BSe, C substituting for B in a sheet, 1 in 32 by r²SCAN -> cell spin magnetic moment 1 μB, largest local magnetic moment (spin contribution) 0.238 μB
Cs4AgI3 (Cmmm), substitutional Se impurity at the I site (site 2 of 2), 1 in 12 by WC -> cell spin magnetic moment 1 μB, largest local magnetic moment (spin contribution) 0.423 μB